Simulation summary

At the r2SCAN level, a Zn atom (neighbours O at 2.02, 2.07, 2.10, 2.10, 2.22 and 2.36 Å; nearest metal Ga at 2.86 Å) in InGaZnO<sub>4</sub> in the amorphous phase (quenched, defect-free, sample ID 5) (remark: not checked against measurements; a learned potential made the glass) shows an initial-state Zn 1s core-level binding energy shift relative to the Zn average in the defect-free film of -0.20 eV.